r2SCAN+rVV10 predicts that the reaction SiH3* → SiH2* + H* (decomposition of an adsorbed fragment; the group's H moves to a surface In atom that is two bonds from its site, and its Si atom bonds to a surface As atom that is bonded to its site) at two bonded surface atoms (In-SiH3 and As-H) on otherwise uncovered (110) surface of InAs (1.57 nm² cell) has a TS distance between the H and In atoms that become bonded of 1.89 Å, a TS distance between the Si and As atoms that become bonded of 2.50 Å, a TS bond length of the Si–H bond that is cleaved of 1.80 Å and a minimum possible magnitude of the imaginary frequency at the saddle point of 86 cm^-1.